Calculated properties

Within PBEsol, Pb2GeCdTe4 (Cmmm, orthorhombic) is found to have a heat of formation of -0.22 eV/atom. Sn3Cu3Pd4Ni2 (P3m1, trigonal) was studied in PBEsol, where its heat of formation equals -0.26 eV/atom. hexagonal Al4SiC4 was studied in r²SCAN, where its heat of formation equals -0.25 eV/atom. Zn3Hg2S4Se (I-4m2) was studied in SevenNet-l3i5+D3(BJ) (machine-learned potential), where its heat of formation equals -0.58 eV/atom. Within r²SCAN, NiPd5Al6 (Immm, orthorhombic) is found to have a heat of formation of -0.85 eV/atom. MgSc2SiO6 (R-3) was studied in SevenNet-0 (machine-learned potential), where its heat of formation equals -3.08 eV/atom. NiAg3Cu4 (Pmm2) was studied in LDA (remark: doubtful: it includes the strain energy of another functional's geometry), where its heat of formation equals 0.12 eV/atom. CuCo2W (I4/mmm, tetragonal) was studied in RPA@r²SCAN (remark: doubtful: it includes the strain energy of another functional's geometry), where its heat of formation equals 0.15 eV/atom. Ge4Se5S (C2/m) was studied in PBEsol, where its heat of formation equals -0.20 eV/atom. Within AM05, FeLuC2 (P4/nmm, tetragonal) (remark: doubtful: it includes the strain energy of another functional's geometry) is found to have a heat of formation of -0.24 eV/atom. Within r²SCAN, Co4Hf3Ge4 (Immm, orthorhombic) is found to have a heat of formation of -0.55 eV/atom. Within LDA, Ni2MnMgN (P4/mmm, tetragonal) (remark: doubtful: it includes the strain energy of another functional's geometry) is found to have a heat of formation of -0.31 eV/atom. Within PBEsol, IrSr2O4 (P2/m, monoclinic) is found to have a heat of formation of -1.89 eV/atom. Within optB88-vdW, BiAgRbCs (P2_1/m, monoclinic) is found to have a heat of formation of -0.46 eV/atom. Sn2NbS4Se2 (P3m1, trigonal) was studied in BEEF-vdW, where its heat of formation equals -0.37 eV/atom. Within TM, AgCo4WNb2 (Pmmm, orthorhombic) (remark: doubtful: it includes the strain energy of another functional's geometry) is found to have a heat of formation of 0.17 eV/atom. Within PET-OMat-S (machine-learned potential), Al5Ti4Ir (P4/mmm, tetragonal) is found to have a heat of formation of -0.51 eV/atom. Within HSE06, Hg3SnSe2Te2 (Cmm2, orthorhombic) (remark: doubtful: it includes the strain energy of another functional's geometry) is found to have a heat of formation of -0.22 eV/atom. Ti2MoPd (P4/mmm) was studied in r²SCAN, where its heat of formation equals -0.44 eV/atom. Ta5Se4 (I4/m) was studied in AM05 (remark: doubtful: it includes the strain energy of another functional's geometry), where its heat of formation equals -0.53 eV/atom. AuRbTeSe2 (C2/c, monoclinic) was studied in PET-OMat-S+D3(BJ) (machine-learned potential), where its heat of formation equals -0.44 eV/atom. Zn4CdMgSe6 (P3m1, trigonal) was studied in r²SCAN, where its heat of formation equals -0.91 eV/atom. Within PBEsol, BiPb2I (R-3m, rhombohedral) is found to have a heat of formation of -0.26 eV/atom. Within vdW-DF3-opt1, ScRh4Ga3 (R-3m) is found to have a heat of formation of -0.85 eV/atom.